formula & space group & functional & CBM effective mass [m0] \\
\hline
TaBiCa2O6 & P21/m & r²SCAN & 0.79 \\
Sc2UCa3As6 & C2/m & r²SCAN & 15.00 \\
ScKTeSe & R3m & r²SCAN+rVV10 & 0.71 \\
RhCoRbSe3 & P21/m & r²SCAN & 3.20 \\